* interstitial Si near the interface of Si4O5N2 on Si(001), 1.2 Å into the Si from interface 1, bonded to 1 N + 1 O + 1 Si at charge +2, bonded to 1 N + 3 Si at charge 0: HSE06 hybrid DFT (remark: one site in one model; this method missed its lab check) isotropic 29Si hyperfine splitting constant of the atom bearing the most spin density, in the +1 charge state -656.9 MHz
* Si vacancy near the interface between SiO₂ and relaxed Si₀.₅Ge₀.₅(001), d_int = 3.3 Å in Si₀.₅Ge₀.₅ (interface #2), 1NN shell: 2 Ge, 2 Si: HSE06 hybrid DFT (remark: one site in one model; this method missed its lab check) isotropic 29Si hyperfine splitting constant of the atom bearing the most spin density, in the -1 charge state -345.1 MHz
* V_Ge near the SiO₂/Si₀.₇₅Ge₀.₂₅(110) interface with Si₀.₇₅Ge₀.₂₅ coherently strained to Si, d_int = 6.5 Å in Si₀.₇₅Ge₀.₂₅ (interface #2), 1NN shell: 1 Ge, 3 Si: HSE06 hybrid DFT (remark: one site in one model; this method missed its lab check) isotropic 29Si hyperfine splitting constant of the atom bearing the most spin density, in the -1 charge state -417.8 MHz
* C on Si's site with added F near the interface of nitrided SiO2 on the polar faces of 4H-SiC, 0.7 Å into 4H-SiC from interface 1, Si face (0001) of 4H-SiC against nitrided SiO₂: HSE06 hybrid DFT (remark: one site in one model; this method missed its lab check) isotropic 29Si hyperfine splitting constant of the atom bearing the most spin density, in the +2 charge state -301.9 MHz
* near-interface O vacancy with incorporated H in the SiO₂/Si(001) stack, distance from interface 1 into the Si: 0.3 Å: HSE06 hybrid DFT (remark: one site in one model; its depth differs with its charge; this method missed its lab check) isotropic 29Si hyperfine splitting constant of the atom bearing the most spin density, in the 0 charge state -463.5 MHz
* H-decorated V_N near the interface between Si₃N₄ and the polar GaN surfaces, amorphous Si₃N₄ on GaN(000-1) (N face), interface no. 2, 1.4 Å from the interface into the Si₃N₄: HSE06 hybrid DFT (remark: one site in one model; the passivant doesn't stay bonded at the defect; this method missed its lab check) isotropic 29Si hyperfine splitting constant of the atom bearing the most spin density, in the +1 charge state -559.1 MHz
* a Si vacancy near the interface of pseudomorphic Ge on Si(001), 0.7 Å into the Si from interface 1, at a site bonded to 2 Ge + 2 Si: HSE06 hybrid DFT (remark: one site in one model; this method missed its lab check) isotropic 29Si hyperfine splitting constant of the atom bearing the most spin density, in the -2 charge state -185.7 MHz